Q: What does MACE-MPA-0 (machine-learned potential) give for the ZrMoO4 (110) surface (I4_1/amd) (5.3 Å thin film)?
A: The surface energy is 1.26 J/m².